According to HSE06, Ca substituting for Cu in SrCu2O3 in Cmmm (1 in 12) has a DOS within ~0.4 eV of EF of 0.229 states/eV per atom. At the PBEsol level, Ga2B3N3As2 in Cm shows a DOS within ~0.4 eV of EF of 0.159 states/eV per atom. According to HSE03, a substitutional Cd impurity at the Ag site (Cd_Ag) in AgBa2 in P-3m1 (1/9 substitution) has a DOS within ~0.4 eV of EF of 1.013 states/eV per atom. At the r2SCAN level, Sn2ReMoS8 in P1 shows a DOS within ~0.4 eV of EF of 0.276 states/eV per atom. At the PBEsol level, GaZr4Si in I422 shows a DOS within ~0.4 eV of EF of 0.829 states/eV per atom. According to r2SCAN+rVV10, Tl2CoGeO6 in R3 has a DOS within ~0.4 eV of EF of 0.220 states/eV per atom, a spin polarization P close to the Fermi level of -92.38 % and a largest local spin magnetic moment μ_spin of 2.660 μ_B. According to r2SCAN, a substitutional Mo impurity at the Ta site (Mo_Ta) in IrTaSi in Pnma (1/8 substitution) has a DOS within ~0.4 eV of EF of 0.327 states/eV per atom. At the vdW-DF-cx level, PbSn2InCo2 in Cmmm shows a DOS within ~0.4 eV of EF of 0.793 states/eV per atom. At the HSE06 level, a substitutional Ga impurity at the Au site (Ga_Au) (next to 2 Si) in Au3Ba2Si in Pmm2 (1/12 substitution) shows a DOS within ~0.4 eV of EF of 0.429 states/eV per atom. At the HSE06 level, RuNi2Cu3 in Pm shows a DOS within ~0.4 eV of EF of 0.529 states/eV per atom. According to LDA, a substitutional S impurity at the N site (S_N) (site 4 of 6) in W4VTiN6 in Pm (1/12 substitution) has a DOS within ~0.4 eV of EF of 0.455 states/eV per atom. At the r2SCAN+SOC level, a neutral Pt antisite on the Bi site (Pt_Bi) (next to 1 Bi and 3 Pd) in Bi8Pd3Pt in R-3 (24 atoms/cell) shows a DOS within ~0.4 eV of EF of 0.484 states/eV per atom. According to PBEsol, Ti2SbS in R3m has a DOS within ~0.4 eV of EF of 0.643 states/eV per atom. According to r2SCAN, a substitutional S impurity at the Sb site (S_Sb) (site 3 of 3) in In6AsSb5 in P-1 (1/10 substitution) has a DOS within ~0.4 eV of EF of 0.480 states/eV per atom. At the r2SCAN-L level, a substitutional S impurity at the N site (S_N) in Nb2CN in Cmc2_1 (1/8 substitution) shows a DOS within ~0.4 eV of EF of 0.510 states/eV per atom. At the PBEsol level, Ge3Sn3Pb2 in C2 shows a DOS within ~0.4 eV of EF of 0.160 states/eV per atom. At the r2SCAN level, CrNbMo2W2C6 in Cm shows a DOS within ~0.4 eV of EF of 0.332 states/eV per atom, a G_Hill of 227.8 GPa, an E_VRH of 562.2 GPa, an excess enthalpy over a mechanical mixture of Amm2 WMoCrC3 and Amm2 WMoNbC3 of 1.724 meV per atom, a Poisson's ratio νH in the Hill approximation of 0.234 and an aggregate compressional wave velocity VP of 7.914 km s⁻¹. According to r2SCAN, neutral interstitial Xe (Xe_i) in Zn2PdF6 in P-31m (27 atoms/cell) (remark: doubtful: a missing or small moment may come from starting with too little spin, or none) has a DOS within ~0.4 eV of EF of 0.146 states/eV per atom. According to r2SCAN, a neutral Mg antisite on the Ni site (Mg_Ni) in NiY2Mg in P4/mmm (32 atoms/cell) has a DOS within ~0.4 eV of EF of 0.702 states/eV per atom. At the r2SCAN level, a substitutional In impurity at the Pt site (In_Pt) in MoPt2-type Pt2W (5.56% In doping) shows a DOS within ~0.4 eV of EF of 0.511 states/eV per atom. At the TM level, a neutral Ga monovacancy (V_Ga) (next to 8 Ga and 4 Sc) in Ga10NiCoSc2 in P4/mmm (28 atoms/cell) shows a DOS within ~0.4 eV of EF of 0.353 states/eV per atom. At the r2SCAN level, a neutral La monovacancy (V_La) (site 1 of 3) in In6YLa5 in C2/m (24 atoms/cell) shows a DOS within ~0.4 eV of EF of 0.737 states/eV per atom. At the HSE06 level, Ga2Rh3V in P4/mmm shows a DOS within ~0.4 eV of EF of 0.369 states/eV per atom. According to optB86b-vdW, Rh2MgSi in P4/mmm has a DOS within ~0.4 eV of EF of 0.351 states/eV per atom. According to PBEsol, a substitutional Pb impurity at the In site (Pb_In) in InPd6Sb in P-6m2 (1/6 substitution) has a DOS within ~0.4 eV of EF of 0.464 states/eV per atom. At the r2SCAN+SOC level, Zn8LaCa3 in P3 shows a DOS within ~0.4 eV of EF of 0.458 states/eV per atom. At the HSE06 level, Nb11Hf in C2/m shows a DOS within ~0.4 eV of EF of 1.168 states/eV per atom. At the LAK level, Cl substituting for S in CrS2 in Pa-3 (6.25% Cl) shows a DOS within ~0.4 eV of EF of 0.135 states/eV per atom, a spin polarization P close to the Fermi level of 51.83 %, a total magnetic moment per cell of 17.09 μ_B and a largest local spin magnetic moment μ_spin of 2.909 μ_B. At the BLYP level, a substitutional Bi impurity at the In site (Bi_In) in CsCl-type InRh in Pm-3m (1/16 substitution) shows a DOS within ~0.4 eV of EF of 0.581 states/eV per atom. At the PBEsol level, a neutral Sc monovacancy (V_Sc) in ZnCoSc in P31m (27 atoms/cell) shows a DOS within ~0.4 eV of EF of 0.806 states/eV per atom, a spin polarization P close to the Fermi level of -11.28 %, a total magnetic moment per cell of 1.792 μ_B and a largest local spin magnetic moment μ_spin of 1.097 μ_B. At the HSE06 level, a substitutional Zr impurity at the Hf site (Zr_Hf) (site 3 of 3) in Ti3Hf3C2N4 in P3m1 (1/12 substitution) shows a DOS within ~0.4 eV of EF of 0.259 states/eV per atom. At the PBEsol level, Hf4AlP in P4/mcc shows a DOS within ~0.4 eV of EF of 0.627 states/eV per atom, a G_Hill of 86.02 GPa, an E_VRH of 213.5 GPa, a C11 of 220.5 GPa, a C12 of 99.76 GPa and a C13 of 87.77 GPa.